First-principles data

* low-density a-InGaZnO<sub>4</sub> (ρ = 5.24 g/cm³), O atom (of those within 4 Å) whose 1s level changes most at an O vacancy (charge 0): r2SCAN with half a core hole (remark: such values missed their lab check; a learned potential made the glass; some sites aren't minima in HSE06; some sites include a lasting rearrangement of the glass) onset of the O K-edge absorption (where the cross-section reaches 0.25 Mb, with 1 eV broadening, calibrated to ZnO's measured peak, mean over the 5 sites where it's bonded to 1 In and 2 Ga) 531.83 eV, onset of the O K-edge absorption (where the cross-section reaches 0.25 Mb, with 1 eV broadening, calibrated to ZnO's measured peak, mean over the 8 sites where it's bonded to 1 In, 1 Ga and 1 Zn) 531.44 eV, centroid of the O K-edge absorption (over 528 to 548 eV, with 1 eV broadening, calibrated to ZnO's measured peak, mean over 33 sites) 538.82 eV, centroid of the O K-edge absorption (over 528 to 548 eV, with 1 eV broadening, calibrated to ZnO's measured peak, lowest of 33 sites) 538.25 eV, centroid of the O K-edge absorption (over 528 to 548 eV, with 1 eV broadening, calibrated to ZnO's measured peak, highest of 33 sites) 539.19 eV, scatter (1σ) of the centroid of the O K-edge absorption (over 33 sites) 0.29 eV